Computed values

We ran r2SCAN+rVV10 on Bi(0001) on Al2O3(11−20) (corundum structure) (remark: this method failed a lab check: a work of adhesion's change between two substrates) and found that its work of separation is 0.34 J/m^2, its metal–substrate work of adhesion Wa (not exceeding 2σ_metal) is 0.34 J/m^2 and its equilibrium wetting angle θeq is 84 °.
We ran r2SCAN+rVV10 on Pnma LaLuO3(100) on Pm-3m FeCo(110) (remark: this method missed its lab check) and found that its bulk static dielectric constant of the film material along the film normal is 25.0 and its bulk ε∞ of the film material along the surface normal is 4.44.
When the β-(Al0.25Ga0.75)2O3–β-Al1.5In0.25Ga0.25O3 heterointerface, (001) orientation, at the in-plane lattice constant of β-(Al0.25Ga0.75)2O3 is calculated with a dielectric-dependent hybrid + SOC, the barrier height for electrons going from β-(Al0.25Ga0.75)2O3 to β-Al1.5In0.25Ga0.25O3 is 0.471 eV, the theoretical energy gap of β-(Al0.25Ga0.75)2O3 is 5.547 eV and the theoretical energy gap of β-Al₁.₅In₀.₂₅Ga₀.₂₅O₃ is 6.307 eV.
When the orthorhombic NiGe(101)/tetragonal Sn(100) interface is calculated with r2SCAN+rVV10, the work of separation is 1.89 J/m^2, the minimum atom–atom distance between film and substrate is 2.58 angstrom and the contact potential is 0.66 eV.
We ran HSE06 on Bi in place of Ge or Si at the interface of SiO2 on Si0.5Ge0.5(001) (1.62×10¹⁴ per cm²) (remark: includes band bending; an idealized interface; this method failed its lab check) and found that its electron potential energy step due to the dopant, SiO₂ side minus Si₀.₅Ge₀.₅ side is -0.26 eV.
When the CrB-type NiB(110)/rhombohedral KHoS₂(101̄4) interface is calculated with r2SCAN+rVV10 (remark: this method failed a lab check: work of separation), the work of separation is 1.72 J/m^2.
We ran r2SCAN+rVV10 with HSE06 band edges on the interface between Fe(110) and polar orthorhombic hafnia-structured ZrO₂(100) and found that its n-type Schottky barrier height is 1.39 eV.
We ran r2SCAN+rVV10 on the cubic ErAuSn(100)/cubic BaZrO₃(100) interface and found that its work of separation is 1.08 J/m^2, its minimum atom–atom distance between film and substrate is 2.27 angstrom and its dipole potential step across the interface is 1.80 eV.
We ran r2SCAN+rVV10 with HSE06 band edges on Fm-3m TiN(100) on I-42d AgInTe2(001) (remark: this method failed a lab check: a barrier's change between two metals on one substrate) and found that its n-type Schottky barrier height is 0.80 eV and its p-type Schottky barrier height is 0.00 eV.
We ran r2SCAN+rVV10 with HSE06 band edges on trigonal AgScSe₂(101̄0) on CaFe2O4-type SrIn₂O₄(100) and found that its barrier height for holes going from AgScSe₂ to SrIn₂O₄ is 2.29 eV and its barrier height for electrons going from SrIn₂O₄ to AgScSe₂ is 0.15 eV.
When the cubic ZrIr₃(110)/half-Heusler LiZnP(110) interface is calculated with r2SCAN+rVV10, the minimum atom–atom distance between film and substrate is 2.23 angstrom and the dipole potential step across the interface is 1.18 eV.
We ran r2SCAN+rVV10 with HSE06 band edges on a fcc Pt(110) contact to orthorhombic HfGeTe₄(010) (remark: this method failed a lab check: a barrier's change between two metals on one substrate) and found that its n-type Schottky barrier height is 0.30 eV and its p-type Schottky barrier height is 0.35 eV.
We ran r2SCAN+rVV10 on P63/mmc Sc2O2S(0001) on Pnma LaYO3(110) and found that its work of separation is 0.95 J/m^2, its minimum atom–atom distance between film and substrate is 1.97 angstrom and its dipole potential step across the interface is 2.18 eV.
When hexagonal Mg₃BN₃(101̄0) on orthorhombic MoO₃(100) is calculated with r2SCAN+rVV10 with HSE06 band edges, the barrier height for holes going from Mg₃BN₃ to MoO₃ is 2.35 eV and the barrier height for electrons going from MoO₃ to Mg₃BN₃ is 1.73 eV.
When TcTi on top of HfO₂ is calculated with r2SCAN with HSE06 band edges (remark: a learned potential made the glass; doubtful), the p-type Schottky barrier height is 4.017 eV.
When orthorhombic Sr₃As₄(010) on monoclinic V₂O₅(001) is calculated with r2SCAN+rVV10 with HSE06 band edges, the barrier height for holes going from Sr₃As₄ to V₂O₅ is 2.04 eV and the barrier height for electrons going from V₂O₅ to Sr₃As₄ is 0.34 eV.